r²SCAN+DMFT on the frontier bands at 600 K, paramagnetic predicts that TmCrO4 (space group I41/amd) (bands: r2scan, kelvin: 600) (remark: 4f levels left out; 4f moments left out) has a band gap in the paramagnetic state (frontier-band DMFT) of 2.5 eV and a long-lived local moment along one axis from paramagnetic DMFT on the frontier bands of 1 μB.
PBEsol+DMFT on the frontier bands at 600 K, paramagnetic gives vanadium oxydifluoride (space group P4/nmm) (kelvin: 600) a band gap in the paramagnetic state (frontier-band DMFT) of 3.8 eV, a long-lived local moment along one axis from paramagnetic DMFT on the frontier bands of 1 μB and an instantaneous local magnetic moment along one axis from DMFT on the frontier bands of 1 μB.
PBEsol+DMFT on the frontier bands at 600 K with U = 3.1 eV and J = 0.37 eV, paramagnetic gives VI3 (space group P63/mcm) (u: 3.1, j: 0.37, kelvin: 600) a band gap in the paramagnetic state (frontier-band DMFT) of 0.7 eV, a long-lived local moment along one axis from paramagnetic DMFT on the frontier bands of 2 μB and an instantaneous local magnetic moment along one axis from DMFT on the frontier bands of 1.98 μB. In experiments on VI3 (phase not stated), the band gap is 0.7 eV (bulk).
PBEsol+DMFT on the frontier bands at 600 K, paramagnetic predicts that K<sub>2</sub>NiF<sub>5</sub> (space group P4/mmm) (kelvin: 600) has a band gap in the paramagnetic state (frontier-band DMFT) of 4.8 eV, a long-lived local moment along one axis from paramagnetic DMFT on the frontier bands of 2.3 μB and an instantaneous local magnetic moment along one axis from DMFT on the frontier bands of 2.29 μB.